Computed values

Formula	Symmetry	System	Theory	Remark	Surface energy [J/m2]
cubic SrLaScSiO6(311) surface	F-43m, No. 216	-	r²SCAN	may be polar	1.99
tetragonal BeGa2SnP4(110) surface	I-42m, No. 121	-	r²SCAN	-	0.96
rock-salt mercury oxide(111) surface	Fm-3m, No. 225	-	r2SCAN+rVV10	-	0.50
Ta3W2SiB2	I4cm	(110) surface	r²SCAN	-	3.28
tetragonal Ca2HfZrO6(110) surface	P42/n, No. 86	-	r²SCAN	-	1.38
Hf3P	Cmcm	(010) surface	r²SCAN	-	2.04
CuBeAlSi2S7	P61	(10-11) surface	r²SCAN	may be polar	0.46
monoclinic ordered In0.8Ga0.2N(30-4) surface	P21, No. 4	-	r²SCAN	-	1.57
tetragonal Er2MgIr3(110) surface	P4/mmm, No. 123	-	r²SCAN	-	1.75
cubic TaIr6Ga(111) surface	Fm-3m, No. 225	-	r²SCAN	-	2.40
tetragonal TiIr5Si(113) surface	P4/mmm, No. 123	-	r²SCAN	-	2.51
orthorhombic V5B6(018) surface	Pmma, No. 51	-	r²SCAN	-	3.60
monoclinic NbV2W7(015) surface	P2/m, No. 10	-	r²SCAN	-	3.27
TaW4	C2/m	(011) surface	r²SCAN	-	3.74
hexagonal Hf6BSb2(11-20) surface	P-62m, No. 189	-	r²SCAN	-	1.79
orthorhombic Ti8Ga4N(001) surface	Pmmm, No. 47	-	r²SCAN	-	1.39
Ta6Ni7	R-3m	(01-12) surface	r²SCAN	-	2.88
orthorhombic ZrNi2Be3(131) surface	Cmmm, No. 65	spin polarisation off	r²SCAN	-	2.36
hexagonal Hf6CoGeSb(12-30) surface	P-6, No. 174	spin polarisation off	r²SCAN	-	1.88
tetragonal HfNi4Be2Si2(001) surface	P4/mmm, No. 123	alternative slab cut, spin polarization off	r²SCAN	-	2.31
tetragonal Zr3Re3OsBe2(112) surface	P4322, No. 95	-	r²SCAN	-	2.72
orthorhombic PaNi2OsBe2(010) surface	Cmmm, No. 65	spin polarisation off	r²SCAN	-	2.47
orthorhombic MgHg2ZnS4(110) surface	Pmn21, No. 31	-	r²SCAN	-	0.30
orthorhombic Sc3P(130) surface	Cmcm, No. 63	-	GGA-PBEsol	-	1.37